DFT results

Formula & Symmetry & Case & Method & Longest In–X distance (X = first-shell neighbor) [Å] & Strain component in the direction normal to (001) [%] \\
\hline
YScIn$_{2}$N$_{4}$ & Pm & ε$_{biax}$ = +3% in the (001) plane & r2SCAN & 2.441 & -1.558 \\